* InSbS3 (Cmc21): PBEsol0 calculated minimum direct band gap 2.445 eV
* BaCdO2 (P3_121): HSE06 calculated minimum direct band gap 3.024 eV
* TlCaSbCl6 (P312), lattice fixed to that of CsCaSbCl6: MS2 calculated minimum direct band gap 3.479 eV
* SrLi2O2 (I4_1/amd): LDA calculated minimum direct band gap 3.242 eV
* AgBi3O6 (P2/m): HSE06 calculated minimum direct band gap 1.599 eV
* Cd4Zn4Se7Te (Pmm2), +1.5% shear strain between [001] and [100]: mBJ calculated minimum direct band gap 1.932 eV
* In3GaN4 (I-42m): r2SCAN0 calculated minimum direct band gap 1.784 eV
* NbSeSH (R3m), uniaxial ε_[11-20] = -4.5%, ε_⊥ = 0: r2SCAN calculated minimum direct band gap 2.443 eV
* RuIn3 (P42/mnm): HSE06 calculated minimum direct band gap 1.111 eV, hole eff. mass (directional harmonic avg.) 0.304 mₑ
* SrMg3PbN4 (Cm): PBEsol calculated minimum direct band gap 0.384 eV
* Y3LuC3 (Cc): PBEsol calculated minimum direct band gap 0.335 eV
* AgZrPO5 (C2/c): DD-RSH-CAM calculated minimum direct band gap 6.239 eV
* Sc3InS6 (Cmc2_1): EV93 calculated minimum direct band gap 1.915 eV
* CSe (P213): HSE06+D3 (remark: doubtful: two programs disagree under rev-vdW-DF2) calculated minimum direct band gap 4.046 eV
* BeSiAs2 (Amm2): HSEsol calculated minimum direct band gap 0.653 eV, hole eff. mass (directional harmonic avg.) 0.301 mₑ
* LaSnO2Br (I4mm): TASK calculated minimum direct band gap 4.087 eV
* RbKCu2C4 (P-4m2), pressure: 2 GPa: rSCAN calculated minimum direct band gap 1.822 eV
* p-chloranil (C6Cl4O2), pressure: 4.5 GPa: HLE16 calculated minimum direct band gap 1.443 eV
* Pb2ZrSnO6 (Pmm2), +1% biaxial strain parallel to (001): evGW@r2SCAN calculated minimum direct band gap 4.012 eV
* CCl3F3Si (C2/m): Hartree-Fock calculated minimum direct band gap 15.42 eV
* C5H6N2O5 (P-1): LDA calculated minimum direct band gap 2.516 eV
* Li3GaN2 (Ia-3), -2% biaxial strain in the (110) plane: HSE06 calculated minimum direct band gap 3.721 eV, hole eff. mass (directional harmonic avg.) 0.715 mₑ; vs expt.: unstrained Li3GaN2 (Li3AlN2 type, Ia-3): optical gap 4.15 eV (298 K, optical absorbance and photoacoustic)
* Al5NPAs3 (Imm2), lattice fixed to that of Ga5NPAs3: TASK calculated minimum direct band gap 1.950 eV
* Pb4SnS4Te (I4mm), uniaxial strain ∥ [100]: -0.5%: PBEsol calculated minimum direct band gap 0.412 eV
* Bi2Te3 (P-3m1), +2% biaxial strain in the (0001) plane: HSE06+D3 calculated minimum direct band gap 0.949 eV, hole eff. mass (directional harmonic avg.) 0.407 mₑ, E_strain 5.796 meV/atom, mean in-plane stress (negative in compression) 1.281 GPa; vs expt.: unstrained Bi2Te3 (R-3m): smallest direct gap 0.18 eV, hole mass 0.2 m_e (300 K)
* Ag2YGaGeO6 (C2): HSE06 calculated minimum direct band gap 2.889 eV, hole eff. mass (directional harmonic avg.) 1.498 mₑ
* AgGaS2 (P3m1), +1.5% uniaxial strain along [11-20]: GW (G0W0 from HSE06) calculated minimum direct band gap 2.148 eV; vs expt.: unstrained AgGaS2 (I-42d): band gap 2.6 eV
* In3AlAs2Sb2 (P-4m2), lattice fixed to that of In3AlP2Sb2: HSE06 calculated minimum direct band gap 0.871 eV
* BaSrZr2O6 (R3m), pressure: 15 GPa: HISS+SOC (remark: doubtful: the cell's symmetry or starting geometry may have kept it from a lower structure) calculated minimum direct band gap 5.819 eV
* C2H4N2Se2 (P2_1/c), pressure: 0.5 GPa: DD-r2SCANH calculated minimum direct band gap 3.572 eV
* SrCaZnP2 (Cmc2_1): HSE06 calculated minimum direct band gap 1.878 eV
* YAuSnS3 (Cmcm), -0.75% biaxial strain parallel to (001): HSE06 calculated minimum direct band gap 1.440 eV